Computed values

[DFT (r2SCAN)] SnPa2O6 [No. 2]: volume = 14.4 Å^3/atom
[DFT (r2SCAN)] δ-AlO2H [No. 31]: formation enthalpy = -2.48 eV/atom [experiment: AlO2H (boehmite, Cmcm): formation enthalpy = -990.4 kJ/mol (298.15 K)]
[DFT (r2SCAN)] Ti8Li6KB24 [No. 191]: net spin moment = 0.00 μ_B/atom
[the study of doping limits (r2SCAN, against HSE06's band edges)] GaLi3K2Se4 [No. 72]: p-type Fermi level limit above E_v = 0.23 eV, n-type Fermi-level pinning position below the conduction band edge = 0.68 eV